Simulation summary

Calculations on AlVTa2O8 [I-4] with r2SCAN yield a volumetric mass density of 7.959 g/cm³, a nearest-neighbor distance averaged over all atoms of 1.877 angstrom, an a of 4.836 angstrom, a c of 10.13 angstrom and an average V-site bond length (8 nearest neighbors) of 2.231 angstrom.

With PBEsol, we obtain for MnCo3Te2Se2 [Cmm2] a volumetric mass density of 7.084 g/cm³, a nearest-neighbor distance averaged over all atoms of 2.316 angstrom, an a of 7.408 angstrom, a b-axis lattice constant of 7.682 angstrom, a c of 5.312 angstrom and an average Co-site bond length (6 nearest neighbors) of 2.457 angstrom.

Calculations on TiCo5 [F-43m] with r2SCAN (remark: doubtful) yield a volumetric mass density of 8.030 g/cm³, a nearest-neighbor distance averaged over all atoms of 2.452 angstrom, an a of 6.568 angstrom and an average Ti-site bond length (16 nearest neighbors) of 2.754 angstrom.

Calculations on WCo2Pt [P4/mmm] with r2SCAN yield a volumetric mass density of 16.27 g/cm³, a nearest-neighbor distance averaged over all atoms of 2.589 angstrom, an a of 3.792 angstrom, a c of 3.528 angstrom and an average W-site bond length (12 nearest neighbors) of 2.620 angstrom.

As measured, Cu2CdSnTe4 (monoclinic) has a density of 6.14 g/cm³. Calculations on Cu2CdSnTe4 [P1] with r2SCAN yield a volumetric mass density of 5.939 g/cm³, a nearest-neighbor distance averaged over all atoms of 2.626 angstrom, an a of 7.606 angstrom, a b-axis lattice constant of 7.633 angstrom and a c of 8.852 angstrom.

Calculations on TaTi2Si2C5 [P3m1] with r2SCAN yield a volumetric mass density of 5.337 g/cm³, a nearest-neighbor distance averaged over all atoms of 1.952 angstrom, an a of 3.241 angstrom, a c of 13.44 angstrom and an average Ta-site bond length (4 nearest neighbors) of 2.052 angstrom.

Calculations on Al2Fe3Ge [R-3m] with PBEsol (remark: not the ground state) yield a volumetric mass density of 6.466 g/cm³, a nearest-neighbor distance averaged over all atoms of 2.463 angstrom, an a of 4.826 angstrom, a c of 11.24 angstrom and an average Al-site bond length (16 nearest neighbors) of 2.814 angstrom.

With r2SCAN, we obtain for Hg2Cd3Se5 [R3m] a volumetric mass density of 6.433 g/cm³, a nearest-neighbor distance averaged over all atoms of 2.665 angstrom, an a of 4.361 angstrom, a c of 53.27 angstrom and an average Se-site bond length (4 nearest neighbors) of 2.668 angstrom.